DFT results

With r2SCAN+rVV10, we obtain for antimony(III) oxyfluoride (P21/m) a m*_DOS (electrons) of 4.7 mₑ, a CB effective density of states at 300 K of 2.6e+20 cm⁻³, an energy separation to the next conduction band of 0.00 eV, a hole mass of 0.93 mₑ, a valence-band density-of-states effective mass of 1.3 mₑ and an effective density of states for holes at T = 300 K of 3.6e+19 cm⁻³.
With r²SCAN, we obtain for TiCu2Rb2S4 (P42/mcm) a 4p orbital population per Rb atom (occupied states) of 6.0, a centroid of the occupied Rb 4p PDOS (E_VBM = 0) of -11.21 eV, a 3d orbital population per Cu atom (occupied states) of 9.7, a centroid of the occupied Cu 3d PDOS (E_VBM = 0) of -1.83 eV, a 3d orbital population per Ti atom (occupied states) of 2.8 and a centroid of the occupied Ti 3d PDOS (E_VBM = 0) of -2.67 eV.
Calculations on Ni3Y (R-3m) with r²SCAN yield a 4d orbital population per Y atom (occupied states) of 2.3, an occupied Y 4d band center relative to the Fermi level of -2.67 eV, a 3d orbital population per Ni atom (occupied states) of 8.8 and an occupied Ni 3d band center relative to the Fermi level of -1.98 eV.
Calculations on CoCuO2 delafossite with r2SCAN+U yield a magnetic moment of 0.00 μB/atom.